DFT results

In-Ga-Zn oxide (amorphous, 3:1:1 metal atomic ratio), In atom (neighbours O at 2.08, 2.09, 2.24 and 2.37 Å; nearest metal Ga at 3.11 Å; 1.89 Å from the defect) with the most spin in its sphere at an O vacancy (charge +1; the missing O was bonded to 3 In and 1 Ga; nearest metals In at 1.9 Å, Ga at 2.0 Å, In at 2.7 Å, In at 2.7 Å and In at 3.6 Å) | HSE06 on r2SCAN geometries (remark: a learned potential made the glass; this form is never the stable one in HSE06) | s contribution to the local spin moment in the PAW sphere 0.092 electrons | p-orbital spin population in the atom's PAW sphere 0.068 electrons | d contribution to the atomic spin moment inside the PAW sphere 0.008 electrons
bare Cu(111) slab, Mo atom (bonded to O and 4 Cl, and to Cu of the surface) of intact adsorbed MoOCl4, surface coverage 1.14 nm⁻² | r2SCAN+rVV10 (remark: at best metastable, as a reacted form is lower) | d(Mo–O) 1.65 Å | shortest Mo–Cl bond length 2.41 Å | longest Mo–Cl bond 2.44 Å | r(Mo_ads–Cu_surf) 3.08 Å | z coordinate relative to the highest non-hydrogen atom of the slab without adsorbate 2.9 Å
α-quartz SiO2 (P3221), Al on Si's site next to C on Si's site, charge +1, spin 1, about C1 symmetry, nucleus: O with 1 Si at 1.61 Å and 1 Al at 1.69 Å, 3.37 Å from the atom with the most spin | DD-PBE0 on HSE06 geometries | isotropic hyperfine interaction with the oxygen-17 nucleus -6.31 MHz | axial component of the ¹⁷O hyperfine tensor, (A∥ − A_iso)/2 -3.76 MHz | ¹⁷O quadrupole coupling constant -4.05 MHz | local spin population from Voronoi analysis 0.044 electrons
a free-standing (001) film of 6 cation layers cut from polar orthorhombic (Pca21) HfO2, polar axis c, with 2 HF taken up on each face per 26 Å² cell, faces named by its polarization as cut | PBEsol on r2SCAN+rVV10 geometries (remark: not checked against measurements; the film left that phase as it relaxed, and what it became depends on the search; sensitive to the arrangement of H) | vacuum level step across the film (positive-polarization side minus negative-polarization side) 0.34 eV
amorphous InGaZnO4 of low density (4.75 g/cm³), O atom (neighbours Ga at 1.86 Å (which has 4 O), Ga at 1.86 Å (4 O), Zn at 2.03 Å (4 O)), defect-free, quenched sample 3, 1 eV broadening, energy scale calibrated to ZnO's measured peak | r2SCAN with half a core hole (remark: not checked against measurements; a learned potential made the glass) | height of the only peak in the O K-edge absorption cross-section 1.28 Mb
gas-phase ion-pair formation e⁻ + PH2(OiPr) → PH2⁻ + OiPr⁺ (rearranged) + e⁻ | r2SCAN-D4//ωB97X-D3(BJ) (remark: not checked against measurements) | thermochemical threshold Eth(0 K) 7.67 eV
In-Ga-Zn oxide (amorphous, 1:1:2 metal atomic ratio), O atom (bonded to 1 In and 3 Zn; 2.55 Å from the defect) at an O vacancy holding two H (charge 0; as two H on metals; the missing O was bonded to 2 In and 2 Zn; nearest metals Zn at 2.1 Å, Zn at 2.2 Å, In at 2.2 Å, In at 2.5 Å and Zn at 3.5 Å) | HSE06 on r2SCAN geometries (remark: such values missed their lab check; a learned potential made the glass) | ¹⁷O quadrupolar coupling constant C_Q -0.98 MHz
gaseous BH2(NH2), name: aminoborane | binary-encounter-Bethe (BEB) theory on Hartree-Fock orbitals with an ωB97M-V threshold (remark: not checked against measurements) | total ionisation cross section σ_ion for 12 eV electrons 0.0550 Å² | total ionisation cross section σ_ion for 15 eV electrons 0.548 Å² | total ionisation cross section σ_ion for 20 eV electrons 1.63 Å² | total ionisation cross section σ_ion for 30 eV electrons 3.35 Å² | total ionisation cross section σ_ion for 50 eV electrons 4.76 Å² | total ionisation cross section σ_ion for 70 eV electrons 5.06 Å²
the gas-phase dissociative electron attachment e⁻ + CoCl2(AsH3) → CoCl2⁻ + AsH3 | B2GP-PLYP-D3(BJ)//ωB97X-D3(BJ) (remark: not checked against measurements; spin-contaminated) | thermochemical threshold Eth(0 K) -2.13 eV
InP:C (F-43m, N_C = 6.1×10²⁰ cm⁻³, 3.12% of In sites), periodic array of neutral dopants, at the undoped r2SCAN+rVV10 lattice, site symmetry 3m, no spin-orbit coupling | TASK on r2SCAN geometries (remark: not checked against measurements; another form is close in energy, and other methods may prefer it) | M_tot per dopant 1 Bohr magnetons | local magnetic moment of C 0.36 Bohr magnetons | magnetic moment μNN on the neighbors of C -0.01 Bohr magnetons
Ga₂O₃ in the amorphous phase, Ga atom (neighbours O at 1.87, 1.89, 1.94, 1.98 and 2.17 Å; nearest metal Ga at 2.83 Å; 1.9 Å from the defect) at an O vacancy (charge +1; the missing O was bonded to 3 Ga; nearest metals Ga at 1.8 Å, Ga at 1.9 Å, Ga at 2.2 Å, Ga at 3.4 Å and Ga at 3.5 Å) | HSE06 on r2SCAN geometries (remark: a learned potential made the glass; this form is never the stable one in HSE06) | s contribution to the local spin moment in the PAW sphere 0.009 electrons | p-orbital spin population in the atom's PAW sphere 0.016 electrons | d contribution to the atomic spin moment inside the PAW sphere 0.009 electrons
SiH₂SiH₂_ads → 2 SiH₂_ads on IrSi(011) (Si-term., b < a < c) | harmonic transition-state theory on RPBE//rev-vdW-DF2 (remark: an adsorbate has partly split; a pose with a barely broken bond is lower) | base-10 logarithm of the forward reaction rate constant in s⁻¹ at 200 °C 7.3 | base-10 logarithm of the forward reaction rate constant in s⁻¹ at 300 °C 8.3 | base-10 logarithm of the forward reaction rate constant in s⁻¹ at 400 °C 8.9
Sn-doped Si (Fd-3m, 3.9×10²⁰ cm⁻³, 0.781 at.% substitutional Sn), neutral dopants in a periodic supercell, undoped r2SCAN lattice parameters, without SOC | TASK on r2SCAN geometries (remark: not checked against measurements) | electron–dopant coupling strength (RMS matrix element × cell volume, Δk = 0.58 Å⁻¹, 0.04 eV from the CB edge) 15 eV Å³
the gas-phase dissociative ionization e⁻ + AlCl2(NEt2) → AlCl2⁺ + NEt2 + 2 e⁻ | PBE0-D3(BJ)//ωB97X-D3(BJ) (remark: not checked against measurements) | thermochemical threshold Eth(0 K) 11.67 eV
amorphous In-Zn-O with In:Zn = 1:3, O atom (neighbours Zn at 1.93 Å (which has 4 O), Zn at 1.94 Å (4 O), Zn at 1.97 Å (4 O), Zn at 1.97 Å (4 O); 2.82 Å from the defect) at an O vacancy (charge 0; the missing O was bonded to 1 In and 3 Zn; nearest metals Zn at 1.7 Å, In at 1.9 Å, Zn at 2.1 Å, Zn at 2.4 Å and Zn at 3.2 Å) | r2SCAN with a full core hole (remark: such values missed their lab check; a learned potential made the glass; it may ionize in a larger cell) | O K-edge NEXAFS onset shift referenced to the same atom without the defect -0.10 eV | E_centroid(with defect) − E_centroid(without defect) for the same atom's O K-edge absorption 0.08 eV
As in place of one Ru atom 4.2 Å below the Ru/Si-terminated CsCl-type RuSi(110) surface | BEEF-vdW on rescaled rev-vdW-DF2 geometries (remark: the same calculation in rev-vdW-DF2 missed its lab check on pure metals) | substitutional incorporation energy (As source: gaseous AsH₃ minus 3/2 H₂, Ru sink: crystalline Ru) 3.70 eV